Crystal	Symmetry	Case	Method	Remark	Result
ALD surface step HCOOH* + F* → HCOO* + HF* on Ir(211) with 12.8 nm⁻² of preadsorbed F	-	surface cell area 1.09 nm²	RPBE//rev-vdW-DF2	the layer rearranges into a higher form than its reference, and a lower one may exist	activation barrier from the separately adsorbed reactants 1.63 eV
atomic N on the Mo/Si-terminated tetragonal MoSi2(110) surface	-	1.9 N/nm², most stable site	RPBE on rescaled rev-vdW-DF2 geometries	the same calculation in rev-vdW-DF2 missed its lab check on pure metals	adsorption energy (N taken from gaseous NH3 minus 3/2 H2, negative if exothermic) -0.04 eV
am-Ga₂O₃	-	O atom (bonded to 3 Ga; 3.88 Å from the defect) at interstitial H (charge +1; as a hydroxyl; nearest metals Ga at 2.3 Å, Ga at 2.4 Å, Ga at 2.7 Å, Ga at 2.7 Å and Ga at 3.0 Å)	r2SCAN	such values missed their lab check; a learned potential made the glass	quadrupole coupling C_Q of ¹⁷O 5.63 MHz; field-gradient asymmetry η 0.42
O-substituted 3C-SiC (F-43m, 1.56% of the Si sublattice, dopant concentration 7.6×10²⁰ cm⁻³)	-	ordered neutral dopants, lattice constants fixed at pristine r2SCAN values, dopant site symmetry mm2, SOC neglected	TASK on r²SCAN geometries	not checked against measurements	shift on doping of the lowest level into which the valence band edge splits (minority spin) -0.030 eV; spectral weight of the lowest level into which the valence band edge splits (minority spin) 32 %; shift on doping of the second-lowest level into which the valence band edge splits (minority spin) 0.029 eV; spectral weight of the second-lowest level into which the valence band edge splits (minority spin) 31 %; shift on doping of the third-lowest level into which the valence band edge splits (minority spin) 0.145 eV; spectral weight of the third-lowest level into which the valence band edge splits (minority spin) 25 %
amorphous InGaZnO4 with 6.9 OH per nm²	-	band of the bend of OH bonded to Ga and In (the 3rd highest in wavenumber of 3 such; 2 modes per cell) at the reacting site before the step O-H* + AlMe3 → O-AlMe2* + CH4, 1.2 nm² cell	PBEsol	such values missed their lab check in r2SCAN+rVV10; one small patch, and a learned potential made the glass	harmonic wavenumber (intensity-weighted mean) 809 cm-1
Si(NH₂)₂(OH)-N(SiH₃)₂ + 2 HF reaction in water (Si–N cleavage, silicon nitride cluster model)	-	microsolvated by 3 additional H2O, c(preassociated etchant) = 1 mol/L, associative path	LC-ωPBE-D3(BJ)/SMD//B3LYP-D4	this method missed its lab check; probably overstates the barrier, as another protonated group would leave first; ωB97M-V's Si-N barriers are far below those from measured etch rates	Gibbs energy barrier at 25 °C (largest rise from the reactants or any minimum reached first) 76.8 kJ/mol; log10 of the Eyring rate per bond in s⁻¹ (25 °C, 1 mol/L of preassociated etchant) -0.7
reaction [Ag(C₃H₄N₂)(H₂O)₂]⁺ + C₃H₄N₂ ⇌ [Ag(C₃H₄N₂)₂]⁺ + 2 H₂O in water	-	ligand, in any protonation state: imidazole	r²SCAN-D4/SMD//B3LYP-D4 with 12 explicit outer waters	the same calculation in ωB97M-V/SMD missed its lab check; the method's mean absolute error on like measurements is 2.9 log units	log10 of the binding constant at 25 °C 6.1
a single Bi adatom at a close-packed step of Nb(110)	-	-	r²SCAN+rVV10	the program warned about an electronic state; the slab's magnetism may be an artefact	energy at the step's foot relative to the terrace -0.868 eV
In-Ga-Zn oxide (amorphous, 3:1:1 metal atomic ratio)	-	O atom (bonded to 1 In, 1 Ga and 1 Zn; 2.36 Å from the defect) at an O vacancy (charge +2; the missing O was bonded to 2 In and 1 Ga; nearest metals Ga at 2.1 Å, In at 2.2 Å, In at 2.3 Å, In at 3.2 Å and Zn at 3.3 Å)	HSE06 on r²SCAN geometries	such values missed their lab check; a learned potential made the glass; includes a lasting rearrangement of the glass	quadrupole coupling C_Q of ¹⁷O 5.74 MHz
antipolar orthorhombic (Pbca) HfO2 with Y on 6.25% of the cation sites and Ta on 6.25% of the cation sites	-	clamped to the polar phase's (001) plane at -2% biaxial strain, in its own lowest orientation, one quasi-random Hf28Y2Ta2O64 cell	r²SCAN+rVV10	not checked against measurements	shortest edge of the pseudocubic cell 4.929 Å; middle edge of the pseudocubic cell 5.134 Å; longest edge of the pseudocubic cell 5.231 Å
h-BN	#194	substitutional carbon on the boron site paired with substitutional carbon on the nitrogen site, at the measured lattice, charge 0, C2v symmetry, atom: one of the defect's two C, with 1 C and 2 N as neighbours	r2SCAN	-	on-site force constant (stiffest axis, with all other atoms held) 69.4 eV/Å²; on-site force constant (middle axis, with all other atoms held) 52.8 eV/Å²; on-site force constant (softest axis, with all other atoms held) 19.1 eV/Å²
scission by aqueous OH⁻ of the Hf–N bond in a HfF₃-NH₂ cluster modeling the oxidized surface of hafnium nitride	-	microsolvated by 3 additional H2O, c(etchant) = 1 mol/L, bond hydrolysis	ωB97M-V/C-PCM//B3LYP-D4	this method missed its lab check; the metal has fewer neighbors than in many solids, so may react far more easily than its film; the metal may hold too few waters; ωB97M-V's barriers on metals are below measured ones	Gibbs energy barrier at 25 °C (largest rise from the reactants or any minimum reached first) 52.3 kJ/mol; log10 of the Eyring rate per bond in s⁻¹ (25 °C, 1 mol/L of etchant) 3.6